When WMoN2 (P3m1) is calculated with PBE, the DOS near EF (about ±0.4 eV) is 0.697 states/eV per atom. We ran PBEsol on ZrVC2 (P4/mmm) (under +1.5% of biaxial strain in the (001) plane) and found that its DOS near EF (about ±0.4 eV) is 0.455 states/eV per atom. We ran PBEsol on a two-dimensional crystal of W2TaMoSe8 (remark: doubtful) and found that its DOS near EF (about ±0.4 eV) is 0.362 states/eV per atom. We ran LDA on a neutral oxygen monovacancy (site 5 of 6) in NbTi3O8 (Pmm2) (24-atom cell) and found that its DOS near EF (about ±0.4 eV) is 0.436 states/eV per atom. When a neutral selenium monovacancy (next to 2 Mo and 1 W) in WMo3Se3Te5 (Pm) (24-atom cell) is calculated with PBE, the DOS near EF (about ±0.4 eV) is 0.370 states/eV per atom. We ran PBEsol+SOC on Mo substituting for Ti in Ti2NbCN2 (Immm) (25% Mo) and found that its DOS near EF (about ±0.4 eV) is 0.400 states/eV per atom. We ran r2SCAN on boron on the carbon site in cubic tantalum(IV) carbide (1 in 16) and found that its DOS near EF (about ±0.4 eV) is 0.305 states/eV per atom. When a neutral C vacancy in Nb2C (Pnma) (24-atom cell) is calculated with PBEsol, the DOS near EF (about ±0.4 eV) is 0.600 states/eV per atom.